[r2SCAN] yttrium iron aluminum silicide (Y3FeAl3Si2) (No. 189): atomic volume = 19.1 Å3/atom
[r2SCAN] B2As (No. 12): atomic volume = 13.1 Å3/atom